Simulation summary

formula & space group & case & theory & remark & result \\
\hline
TaV3Co4Ge4 & Cc & - & DFT (r2SCAN) & - & ΔEf -0.27 eV/atom \\
FeNaCs2I6 & P-3m1 & - & r²SCAN+SOC & - & largest on-site spin moment 3.812 Bohr magnetons; largest absolute orbital contribution to an atom's magnetic moment 0.097 Bohr magnetons \\
InHfS2 & R-3m & - & optB88-vdW & - & elastic tensor component C13 6.46 GPa; elastic tensor component C33 80.12 GPa; elastic tensor component C44 0.63 GPa; isotropic Poisson ratio (VRH) 0.364 \\
Cd3STe2 & Imm2 & -3% biaxial strain in the (001) plane & SOGGA & - & effective mass of electrons 0.07 m_0 \\
C3H6Cl6Si3 & P-1 & - & r²SCAN+D3(BJ) & - & first-shell Si bond distance (max.) 2.067 Å \\
Ag2InGaSe4 & I-4 & - & PET-OMAD-S (machine-learned potential) & - & cell volume per atom 26.8 Å³/atom \\
HgAg2SiS3Te & Cm & -1% biaxial strain in the (010) plane & hybrid DFT (HSE06) & - & unit-cell parameter a 8.163 Å; unit-cell parameter b 8.124 Å; unit-cell edge length c 7.077 Å; mass per unit volume 5.688 g/cc; nearest-neighbor distance averaged over all atoms 2.335 Å; minimum distance from Si to its nearest neighbors 2.126 Å \\
BiPd5 & Cmme & - & r²SCAN-L & - & DOS within ~0.4 eV of EF 0.761 states/eV per atom \\
Cr8TaZr3 & R3m & - & SevenNet-0 (machine-learned potential) & - & cell volume per atom 14.9 Å³/atom \\
Co4TiGe3 & I4/mmm & - & BEEF-vdW & - & ΔEf -0.23 eV/atom \\
In2V3TiGe2 & P3m1 & - & AM05 & doubtful: it includes the strain energy of another functional's geometry & ΔEf 0.09 eV/atom \\
AlSc2Y3N6 & Pmm2 & - & DFT (r2SCAN) & - & effective mass of electrons 0.28 m_0 \\